DFT results

Sc2SiTe4 in C2/m by r2SCAN+rVV10 → incompressibility 43 GPa
ScNbNi2Sn2 in R3m by AMSET without the carriers' screening of phonons (r2SCAN's bands fitted to HSE06's, with spin-orbit coupling) → ratio of POP to total scattering rate for holes in the pristine crystal at T = 600 K 86 %, AMSET peak σS² along the most favorable axis divided by σS² along the least favorable axis at equal p-type doping and 600 K 3.2, AMSET best-axis power factor S²σ at optimal hole doping at 600 K 73.3 μW/(cm K²), p-type conductivity at p = 10¹⁹ cm⁻³ and 600 K (AMSET) 37 S/cm, hole mobility at p = 10¹⁹ cm⁻³ and 600 K (AMSET) 23 cm²/Vs
LaZnAl3 in I4mm by isotropic Eliashberg theory in r2SCAN → T_c from the isotropic Eliashberg equations using r2SCAN with any SOC correction applied 0.0 K
Ge2TeSe2 in Cc by r2SCAN+rVV10 → magnetization M 0.00 μB/atom